am-InGaZnO4, Zn atom (bonded to 4 O; 3.82 Å from the defect) at an O vacancy (charge +2; the missing O was bonded to 1 In, 1 Ga and 1 Zn; nearest metals Zn at 2.0 Å, Ga at 2.3 Å, In at 2.5 Å, Ga at 3.1 Å and Ga at 3.3 Å) / r²SCAN (remark: not checked against measurements; a learned potential made the glass; without the cell's charged background, about 0.2 eV higher per unit of positive charge; with the core hole its sign may differ) / Zn 1s binding energy shift in the initial-state approximation, relative to the Zn mean in the pristine film: 0.14 eV / initial-state Zn 1s core-level binding energy shift relative to the same atom in the defect-free structure: -0.01 eV
HfBr4 on am-SiO2 with a surface OH concentration of 4.1×10¹⁴ cm⁻², coverage 0.69 per nm², intact / ωB97M-V//r²SCAN+rVV10 (remark: the same calculation in r2SCAN+rVV10 missed its lab check; distant slab atoms move, so it may depend on the cell's size; one small patch, and a learned potential made the glass; the surface is metastable, as it has a lower form) / adsorption energy (negative if bound): -1.42 eV
Si–O bond cleavage in Si(OH)F2-OSiH3 (a cluster model of SiO2) by F⁻ in aqueous solution, 2 further explicit waters, etchant at 1 mol/L, associative path / LC-ωPBE-D3(BJ)/SMD//B3LYP-D4 (remark: this method missed its lab check; in ωB97M-V/SMD it lies below a neighboring minimum, so is no barrier from that side) / ΔG of TS2 vs. separated reactants (Si–O formation, 25 °C): 11.6 kJ mol⁻¹
CHNH* → CH* + NH* on Rh(111) / rev-vdW-DF2 (remark: this method missed its lab check) / forward activation barrier from the adsorbed reactant: 1.01 eV
Cl at an interstitial site in amorphous In-Ga-Zn oxide (In:Ga:Zn = 1:2:1 at. ratio), at a site where it rests at charge -1 as a chloride ion, with Cl bonded to Zn at 2.27 Å, Zn at 2.67 Å, Fermi level at the conduction band minimum, against ½Cl2 / DD-PBE0 (remark: a learned potential made the glass; not checked against measurements; one site in one model) / formation energy at charge -1: -1.08 eV
monoclinic Ga2O3, Se at the O position, threefold (two octahedral Ga neighbors) O site, neutral, averaged over directions / HSE06 (partly with r²SCAN force constants) + T-matrix and Boltzmann transport (remark: the same calculation in r2SCAN missed its lab check) / concentration of defects at which the phonon thermal conductivity at room temperature falls by 10%: 7.7e+19 cm⁻³
Si0.5Ge0.5(100)-(2×1):H (one H per dimer atom), etch step (*Si)Ge(OH)3 + H2O(g) → *SiH + Ge(OH)4(g) (H2O breaking the last Ge-Si back bond; once the site has reacted with 2 H2O), at the Ge that starts bonded to O at 1.78, O at 1.79, O at 1.80 and Si at 2.39 Å, whose 2.39 Å bond breaks, 1.22 nm² cell / HSE06-D3(BJ)//r²SCAN+rVV10 (remark: its k-points omit Γ, so the gap may be too wide; one random arrangement of the alloy; the saddle covers only part of the step) / theoretical transition-state bandgap of the thin slab with surface states: 1.84 eV
monoclinic HfO2 (space group P21/c, #14), vanadium at the Hf position, charge +1, no free-carrier scattering, 1e20 defects/cm³, averaged over directions / PBEsol (partly with r²SCAN force constants) + T-matrix and Boltzmann transport (remark: the same calculation in r2SCAN missed its lab check on dopants that give free carriers; the defect's scattering is probably a little low; the host's anharmonic force constants fit less well than usual) / phonon heat conductivity at a temperature of 200 K: 17.1 W/m-K / phonon heat conductivity at a temperature of 400 K: 8.54 W/m-K / phonon heat conductivity at a temperature of 600 K: 5.90 W/m-K
the gas-phase reaction Si(OH)(OtBu)3 → Si(OH)(OtBu)2 + OtBu / a collision-limit estimate on PBE0-D3(BJ) (remark: not checked against measurements) / log10 k_∞ (s⁻¹), upper bound, 200 °C: -33.7 / log10 k_∞ (s⁻¹), upper bound, 300 °C: -24.1 / log10 k_∞ (s⁻¹), upper bound, 400 °C: -17.3
isolated neutral He–S diatomic system, lowest electronic state found, head-on collision, by centre-of-mass energy / scalar-relativistic LDA (remark: not checked against measurements) / distance of closest approach r_0 at E = 1 eV: 1.579 angstrom / distance of closest approach r_0 at E = 3 eV: 1.130 angstrom / distance of closest approach r_0 at E = 10 eV: 0.912 angstrom / distance of closest approach r_0 at E = 30 eV: 0.724 angstrom / distance of closest approach r_0 at E = 100 eV: 0.521 angstrom / distance of closest approach r_0 at E = 300 eV: 0.3382 angstrom
bixbyite In2O3 (space group Ia-3, #206), Ga at the In position next to interstitial O, charge 0, on the In site with 6 O at 2.13 to 2.23 Å / r²SCAN (remark: such values missed their lab check) / ΔE_B(O 1s) w.r.t. perfect bulk (initial-state approx., 1 atom, 1.0 Å from defect center): 1.21 eV / O 1s BE shift vs. the defect-free crystal in the initial-state approximation (single atom 2.1 Å from the defect centre, 3rd highest in value of 3 environments at this distance): -0.12 eV / O 1s BE shift vs. defect-free bulk in the initial-state approximation (single atom 2.1 Å from the defect centre, 2nd highest in value of 3 environments at this distance): -0.05 eV / O 1s binding energy shift from the defect-free crystal in the initial-state approximation, for one atom 2.1 Å from the defect centre (highest value of 3 site types at this distance): 1.79 eV / ΔE_B(O 1s) w.r.t. perfect bulk (initial-state approx., 1 atom, 2.3 Å from defect center): -0.09 eV / ΔE_B(O 1s) w.r.t. perfect bulk (initial-state approx., 1 atom, 2.4 Å from defect center): 0.11 eV
an extra Mo atom in amorphous Zr2Al2O7, charge +3, mean over cells' lowest sites / r²SCAN (remark: this method missed its lab check; a learned potential made the glass) / d_NN of Mo: 2.02 angstrom
subsurface C interstitial at the Si-terminated (112) surface of tetragonal WSi2, 1.2 C atoms/nm², most stable site up to 2.15 Å deep / rev-vdW-DF2 (remark: this method missed its lab check on pure metals) / absorption energy E_abs (C from gaseous CH4 minus 2 H2, negative values exothermic): 2.85 eV / energy relative to adsorbed C: 0.71 eV
aluminum-doped o-HfO2 (Pbcn), dopant content 18.8% of cation sites, compensating oxygen-vacancy content 4.69% of oxygen sites, stress-free, one quasi-random Hf26Al6O61 cell / r²SCAN+rVV10 (remark: not checked against measurements; the polar phase is strongly distorted) / energy relative to the polar orthorhombic Pca2_1 phase: -1.1 meV per formula unit
the gas-phase dissociative ionization e⁻ + Cd(OH) → Cd⁺ + OH + 2 e⁻ / r²SCAN-D4//ωB97X-D3(BJ) (remark: not checked against measurements) / reaction threshold energy from thermochemistry at 0 K: 10.35 eV
gas-phase dissociation SnCl3(StBu)⁻ → SnCl3⁻ + StBu / ωB97M-V//ωB97X-D3(BJ) (remark: not checked against measurements) / energy change on dissociation at 0 K: 0.79 eV
tetragonal Al3Hf (space group I4/mmm, #139), Hf-on-Al antisite defect, site of multiplicity 4 and symmetry -4m2, D022 structure / PBEsol + dilute-defect thermodynamics (remark: not checked against measurements) / Arrhenius formation energy at 300 °C at exact stoichiometry: 1.51 eV / effective formation energy at 300 °C with 0.2 at.% excess Al: 3.44 eV / effective formation energy at 300 °C with 0.2 at.% excess Hf: 0.45 eV
tetragonal P42/nmc phase of Hf0.5Zr0.5O2 with La (3.12% of cation sites) and Ga (3.12% of cation sites), charge-balanced by vacancies on 1.56% of the O sublattice, stress-free, one quasi-random Hf15Zr15LaGaO63 cell / HSE06 on r²SCAN+rVV10 geometries (remark: not checked against measurements) / offset of the highest occupied level from that of the polar Pca2_1 phase, aligned at the anions: -0.03 eV / CBO with respect to the polar Pca21 phase, aligned at the anions: 0.59 eV
short-circuited capacitor of tetragonal P4mm BaTiO3(001) with TiN(001) electrodes, 16 cation planes thick, ending in TiO2 below and BaO above, rock-salt TiN strained to fit the film, abrupt single-domain model / PBEsol with a finer k-mesh on r²SCAN+rVV10 geometries (remark: not checked against measurements; the electrode is strained by up to 6.1%) / areal energy difference ΔE/A (polarised up minus polarised down): 0.84 J m⁻²
Si–N bond cleavage in Si(NH2)3-N(CH3)2 (a cluster model of SiCN) by F⁻ in aqueous solution, 3 further explicit waters, etchant at 1 mol/L, associative path / r²SCAN-D4/SMD//B3LYP-D4 (remark: this method missed its lab check) / Gibbs energy change ΔG for forming the prereaction complex from the separated reactants at 25 °C: 21.1 kJ mol⁻¹ / Gibbs energy of activation Δ‡G for TS1 measured from the isolated reactants (formation of the Si-F bond, 25 °C): 64.7 kJ mol⁻¹ / Gibbs free energy at 25 °C of adduct intermediate Int1 referenced to the infinitely separated reactants: 44.5 kJ mol⁻¹ / G_rel of intermediate 2 (adduct, 25 °C, reference: reactants at infinite separation): 24.1 kJ mol⁻¹ / Gibbs free energy of TS3 (Si-N bond cleavage) relative to the separated reactants at 25 °C: 42.6 kJ mol⁻¹ / Gibbs energy ΔG of the post-reactive complex relative to the reactants at infinite separation (25 °C): -20.0 kJ mol⁻¹
gaseous Ti(NEtMe)3⁻, triplet, anion of: tris(ethylmethylamido)titanium / PBE0-D3(BJ)//ωB97X-D3(BJ) (remark: the singlet is spin-contaminated, so the true gap is probably about twice this) / singlet–triplet splitting ΔE_ST (singlet minus triplet, no ZPE): 0.20 eV
self-trapped holes (a peroxide at charge +2) in amorphous In-Zn oxide (In:Zn = 2:1), on atoms within a few Å of an O site at the top of the valence band, originally bonded to Zn at 1.89 Å, Zn at 1.90 Å, Zn at 1.94 Å, Zn at 2.02 Å, Fermi level at the conduction band minimum, against the perfect film / HSE06 (relaxed in HSE06) (remark: a learned potential made the glass; not checked against measurements, and a related check on crystals missed; one site in one model; includes a lasting rearrangement of the glass; a lower form of another sort isn't counted) / formation energy at charge +1: 1.68 eV
W (110), bare, reaction Hf(OtBu)4 → Hf(OtBu)3* + OtBu* (Hf(OtBu)4 = tetrakis(tert-butoxo)hafnium) at a full inhibitor layer of butanethiol (bound by BuSH → C4H9* + S* + ½ H2; 2.7 per nm²), less one molecule per cell,, 1.48 nm² cell / rev-vdW-DF2//r²SCAN+rVV10 (remark: not checked against measurements; the inhibitors move aside, over an unknown barrier) / ΔE_r for forming the adsorbed products from the non-interacting reactants: 0.00 eV
aqueous [WF7]⁻, capped octahedral, singlet / ωB97M-V/SMD//B3LYP-D4 with no outer waters / minimum tungsten–fluorine Wiberg bond index: 0.67 / greatest Wiberg index W(W–F): 0.72